Simulation summary

| crystal | symmetry | system | method | remark | result |
|---|---|---|---|---|---|
| C₂SiTa | P3m1 | vanadium at the Ta position, sublattice concentration 1/9 | r²SCAN | - | density of states within about 0.4 eV of the Fermi energy 0.393 states/eV per atom |
| WC-type MoP | - | (0001) biaxial strain, ε∥ = -0.8% | rSCAN | - | density of states within about 0.4 eV of the Fermi energy 0.366 states/eV per atom |
| Ti₂NbTa₂C₅ (titanium niobium tantalum carbide) | R3m | - | PBEsol | - | density of states within about 0.4 eV of the Fermi energy 0.307 states/eV per atom |
| TaNb₂N₃ (tantalum niobium nitride) | P6̄m2 | neutral Nb-on-Ta antisite defect, 24 atoms/cell | r²SCAN | - | density of states within about 0.4 eV of the Fermi energy 0.085 states/eV per atom |
| TaWTi₂N₄ (tantalum tungsten titanium nitride) | P3m1 | - | LDA | - | density of states within about 0.4 eV of the Fermi energy 0.404 states/eV per atom |
| ordered Ge₀.₃₇₅Sn₀.₃₇₅Si₀.₂₅ | Cm | - | PBEsol | - | density of states within about 0.4 eV of the Fermi energy 0.104 states/eV per atom |
| Ni₂P (nickel phosphide) | P31m | neutral Ni vacancy (4-fold site), 27 atoms/cell | r²SCAN | - | density of states within about 0.4 eV of the Fermi energy 0.537 states/eV per atom |
| intermetallic NbWMo | P3m1 | - | vdW-DF | - | density of states within about 0.4 eV of the Fermi energy 0.524 states/eV per atom |
| AsIn₃Sb₂ | P3m1 | Pb at the In position (next to 3 As and 1 Sb), with 8.33% lead | PBEsol | - | density of states within about 0.4 eV of the Fermi energy 0.126 states/eV per atom |
| CNNbTi | R3m | neutral Nb-on-Ti antisite defect, 28 atoms/cell | PBE | - | density of states within about 0.4 eV of the Fermi energy 0.342 states/eV per atom |
| intermetallic NiAl₇ | P1̄ | neutral interstitial N, 32 atoms/cell | r²SCAN | - | density of states within about 0.4 eV of the Fermi energy 0.378 states/eV per atom |
| CHf₃N₃Ti | R3m | B at the N position (site 1 of 3), with 16.7% boron | PBE | - | density of states within about 0.4 eV of the Fermi energy 0.309 states/eV per atom |
| VMo₃N₄ (vanadium molybdenum nitride) | P3̄m1 | Mn at the vanadium position, sublattice concentration 1/4 | r2SCAN+rVV10 | doubtful | density of states within about 0.4 eV of the Fermi energy 0.415 states/eV per atom |
| intermetallic Mg₂AgAu | P4/mmm | - | WC | - | density of states within about 0.4 eV of the Fermi energy 0.286 states/eV per atom |
| ordered Zr₀.₅Ti₀.₅C | R3̄m | neutral interstitial O, 28 atoms/cell | PBE | - | density of states within about 0.4 eV of the Fermi energy 0.187 states/eV per atom |
| BiRuO₃ (bismuth ruthenium oxide) | R3c | - | r²SCAN | doubtful | density of states within about 0.4 eV of the Fermi energy 0.607 states/eV per atom |
| RhCo | R-3m | Cu substituting for Co, 1 in 16 | PBEsol | - | density of states within about 0.4 eV of the Fermi energy 1.415 states/eV per atom; spin polarisation near the Fermi level -20.61 %; highest spin magnetic moment among all atomic sites 1.756 μ_B |
| MoTe₂ (molybdenum telluride) | - | Bi at the Mo position in a sheet, with 8.33% bismuth | LDA | - | density of states within about 0.4 eV of the Fermi energy 0.382 states/eV per atom |
| C15 HfZn2 | Fd-3m | Ta substituting for Hf, 25% Ta | r²SCAN | - | density of states within about 0.4 eV of the Fermi energy 0.824 states/eV per atom |
| PdSSe | P2₁3 | - | PBE | - | density of states within about 0.4 eV of the Fermi energy 0.560 states/eV per atom |
| ordered Ta₂.₅Nb₀.₅B₂ | P4/m | - | PBE | - | density of states within about 0.4 eV of the Fermi energy 0.291 states/eV per atom; excess enthalpy over a mechanical mixture of P4/mbm Nb₃B₂ and P4/mbm Ta₃B₂ 0.461 meV/atom |
| NiAs-type AsTi | - | Fe at the Ti position, biaxial ε∥ = -0.8% on (0001), doping level 1/18 | PBEsol | - | density of states within about 0.4 eV of the Fermi energy 0.770 states/eV per atom; spin polarisation near the Fermi level -3.08 %; total magnetic moment per cell 2.453 μ_B; highest spin magnetic moment among all atomic sites 2.074 μ_B |
| SrZrNi₄P₄ (strontium zirconium nickel phosphide) | C2/m | neutral interstitial O, 30 atoms/cell | PBE+U | - | density of states within about 0.4 eV of the Fermi energy 0.300 states/eV per atom |
| NbP (niobium phosphide) | P6₃/mmc | O at the P position, with 25% oxygen | PBEsol | - | density of states within about 0.4 eV of the Fermi energy 0.406 states/eV per atom |
| intermetallic Mo₂Pt₃Au₃ | P4mm | - | PBE | - | density of states within about 0.4 eV of the Fermi energy 1.557 states/eV per atom |
| LaPd₂Sb₂ (lanthanum palladium antimonide) | P4/nmm | Li at the Pd position (4-fold site), with 25% lithium | MS2 | doubtful: the average over energy may be far from the value at the Fermi level itself, and can even change the other way | density of states within about 0.4 eV of the Fermi energy 0.363 states/eV per atom |
| ordered HfS₀.₅SeTe₀.₅ | P3m1 | - | PBE+D3(BJ) | - | density of states within about 0.4 eV of the Fermi energy 0.464 states/eV per atom |
| B₄CdSn | Pmmm | neutral interstitial N, 24 atoms/cell | r²SCAN | - | density of states within about 0.4 eV of the Fermi energy 0.202 states/eV per atom |
| MgCu₂ZrC₂ (magnesium copper zirconium carbide) | P4/mmm | - | MS2 | - | density of states within about 0.4 eV of the Fermi energy 0.462 states/eV per atom |
| TaVC (tantalum vanadium carbide) | P3m1 | B at the C position, sublattice concentration 1/9 | PBE | - | density of states within about 0.4 eV of the Fermi energy 0.551 states/eV per atom |
| BaPd₂As₂ (barium palladium arsenide) | P2/m | neutral As vacancy, 30 atoms/cell | r²SCAN | - | density of states within about 0.4 eV of the Fermi energy 0.398 states/eV per atom |
| GeMoSi₅W₂ | Cm | - | r²SCAN | - | density of states within about 0.4 eV of the Fermi energy 0.110 states/eV per atom |